Q: What does PBEsol on HSE06 geometries give for interstitial tungsten (W<sub>i</sub>) in monoclinic hafnium oxide (No. 14) (charge -1, spin 1/2, about C1 symmetry, nucleus: Hf with 7 O at 2.04 to 2.23 Å, 5.24 Å from the atom with the most spin) (remark: hardly checked against measurements for such a metal; the isotropic part lacks core polarization)?
A: The A<sub>iso</sub>(¹⁷⁷Hf) is 13.6 MHz and the axial hyperfine constant b of hafnium-177 with A∥ = a + 2b is 1.26 MHz.